formula & system & method & remark & quadrupole coupling C_Q of ¹⁷O [MHz] \\
\hline
amorphous InGaZnO4 of low density (5.24 g/cm³) & O atom (bonded to 1 In, 1 Ga and 1 Zn; 3.88 Å from the defect) at interstitial H (charge -1; as a hydroxyl; nearest metals In at 2.6 Å, Zn at 2.6 Å, Ga at 3.0 Å, Ga at 3.0 Å and Ga at 3.1 Å) & HSE06 on r²SCAN geometries & such values missed their lab check; a learned potential made the glass; metals trap two of the electrons, and in HSE06 such forms are almost never as stable as charge +1 & -4.06 \\